Computed values

| crystal | space group | functional | plasma frequency [eV] | square root of the mean-square Fermi velocity [×10⁵ m/s] | product of electrical resistivity ρ and carrier mean free path λ [×10⁻¹⁶ Ω m²] | minimum plasma frequency [eV] | maximum Drude plasma frequency [eV] | product of bulk resistivity and mean free path (ρ0λ) along the optimal axis [×10⁻¹⁶ Ω m²] |
|---|---|---|---|---|---|---|---|---|
| rhombohedral Ga₆Pt₈Rh | No. 148 | r2SCAN | 4.87 | 5.72 | 15.5 | 4.78 | 5.04 | 15.3 |